hafnon (hafnium silicate), (Ti_Hf + P_Si) complex, charge -2, spin 1/2, about C1 symmetry, nucleus: Hf with 8 O at 2.10 to 2.30 Å, 3.65 Å from the atom with the most spin
functional: r2SCAN on HSE06 geometries
remark: hardly checked against measurements for such a metal; the isotropic part lacks core polarization
A_iso(¹⁷⁷Hf): 5.50 MHz
dipolar ¹⁷⁷Hf hyperfine coupling constant T (A∥ = a_iso + 2T): 0.36 MHz

zinc-blende SiGe, Nb_Si, an ordered alloy, charge -1, spin 1, about Td symmetry, nucleus: Nb with 4 Ge at 2.53 Å, part of the defect and with the most spin
functional: DD-PBE0 on HSE06 geometries
remark: transition-metal guests' couplings missed their lab check; much of the isotropic part may be the PAW potential's error; the PAW potential put a test molecule's isotropic part far off; the orbital term is left out, and may be large
⁹³Nb isotropic hyperfine coupling constant: -15.5 MHz

reaction Ni(iPr-amd)2* → Ni(iPr-amd)* + iPr-amd* on Al/Ni-terminated NiAl(110) precovered with 1.8 CH3CH(CH2)CH3 per nm², 1.64 nm² cell, iPr-amd: N,N'-diisopropylacetamidinate
functional: optB88-vdW//rev-vdW-DF2
remark: the same calculation in rev-vdW-DF2 missed its lab check on clean surfaces' barriers; the barrier may be far too high, as the path may not begin at the reactant's lowest pose; the surface itself rearranges; the layer rearranges into a higher form than its reference, and a lower one may exist
ETS − EIS, with the adsorbed reactant as initial state: 1.46 eV

cleavage of the Cd–S bond by HF in water for the Cd(OH)(H2O)2-SH cluster model of CdS, pathway with the entering group first bound to the metal, at 1 M etchant with 3 more explicit waters
functional: r2SCAN-D4/SMD//B3LYP-D4
remark: this method missed its lab check; includes the metal's uptake of water; the metal may hold too few waters
ΔG of the reactant complex vs. separated reactants (25 °C): -42.6 kJ/mol
G(TS1) − G(separated reactants) for Cd–F formation at 25 °C: -33.0 kJ/mol
ΔG(INT) relative to isolated reactants (bond unbroken, new metal-bound group other than H₂O, T = 25 °C): -43.5 kJ/mol
free energy of the second transition state (Cd–S bond breaking) relative to the isolated reactants at 25 °C: 17.3 kJ/mol
G_rel of the product complex (25 °C, reference: infinitely separated reactants): 9.5 kJ/mol